First-principles data

Calculations on an extra Ni atom in borosilicate glass with four B to 15 Si (charge -1, mean over cells' lowest sites) with DFT-r2SCAN (remark: the glass is a bond-switching model) yield a Bader charge of Ni of 0.21 e and a M_tot of 1 μB. With DFT-r2SCAN, we obtain for Ni migration by the vacancy mechanism in IrSi (Pnma) (on Si's site, paired with a vacancy of Si, axes b < a < c) a Bader charge on Ni in the most stable configuration of 0.27 e, a magnetic moment of Ni in the lowest-energy state of 0.82 μB, a relaxation volume in the lowest-energy state of -4.1 Å³, a shortest Ni–Si interatomic distance in the most stable configuration of 2.49 Å and a shortest Ni–Ir interatomic distance in the most stable configuration of 2.50 Å. With DFT-r2SCAN, we obtain for an added Ni atom in a-Al3O3N (in the +1 charge state, mean over the most stable site of each cell) (remark: a learned potential made the glass) a Bader charge of Ni of 0.53 e and a M_tot of 1 μB.